Computed values

| crystal | theory | segregation energy per defect [eV] | boundary energy [J/m²] | excess volume [Å] |
|---|---|---|---|---|
| S-doped Cu Σ17(530) grain boundary (spacious substitutional site) | PET-MAD (a learned potential) | -0.461 | 0.708 | 0.719 |